Calculated properties

compound; space group; theory; result; measured
ZnSnSb2; I-42d; DFT-r2SCAN; "lattice constant a 6.311 Å; lattice constant c 12.667 Å"; a = 6.28, c = 12.56 Å (chalcopyrite)
K2CrO4; Pnma; HSEsol; highest phonon at Γ with LO-TO splitting 1034 cm⁻¹; -